* NH3 on a fluorinated bixbyite Y2O3(111) slab with 9.3 surface F per nm², not dissociated, surface concentration 0.52E14 cm-2: r2SCAN+rVV10 (remark: one of several forms of this termination) shortest bond from adsorbate N to surface Y 2.51 Å, largest change in N-H bond length on adsorption 0.001 Å